DFT results

WTiSi4 (space group Cmme) by PET-OMAD-S (machine-learned potential) => shear modulus (Hill average) 98.30 GPa, Young's modulus (Hill average) 247.2 GPa, Poisson's ratio (Hill average) 0.257, longitudinal speed of sound in a polycrystal 6.556 km/s, transverse speed of sound in a polycrystal 3.748 km/s, elastic Debye temperature 519.3 K
Ti2ZrSr3O9 (space group No. 164), +1.5% biaxial strain in the (11-20) plane, other dimensions held by GGA-PBEsol => electron effective mass 0.58 m_e
AlGa4InSb6 (space group No. 156) by r²SCAN => volume 30.0 Å³/atom
ScLi (space group No. 129), P4/nmm order with 50% unlike pairs by GGA-PBEsol => density of states within about 0.2 eV of the Fermi level 1.331 states/eV per atom, energy relative to the P4/nmm order with 17% unlike pairs 112.8 meV/atom